Calculated properties

formula  symmetry  system  functional  remark  result
rubidium hydrosulfide (RbHS)  P2_1/m  (010) face, 5.0 Å film  GW (G₀W₀@r2SCAN)  doubtful  calculated smallest direct gap 6.324 eV
BiAlTe3  P21/m  (010) surface, 12.4 Å film  HSE  -  calculated smallest direct gap 1.726 eV
Br2LuS2Sc  Pmm2  isolated sheet, 1 layer  HSE06+D3(BJ)  -  calculated smallest direct gap 3.438 eV; hole mass (harmonic mean over directions) 0.452 m_e
I2O2Sr2Zn  I4/mmm  isolated sheet, 2 layers  rVV10  -  calculated smallest direct gap 2.469 eV
AuBaBiSe3  P2_1/m  -  HSE  doubtful: the cell's symmetry or starting geometry may have kept it from a lower structure  calculated smallest direct gap 1.421 eV
(100)-oriented AsB5P2Sb2 surface  C2  11.5 Å film  HISS  -  calculated smallest direct gap 1.014 eV
AsCuSe2  Pnma  -  HSE12s+SOC  -  calculated smallest direct gap 1.005 eV
BaVN3  Cmcm  (100) surface, 4.2 Å film  MS0  doubtful: the gap is so narrow that the bands may be crossed or inverted  calculated smallest direct gap 0.047 eV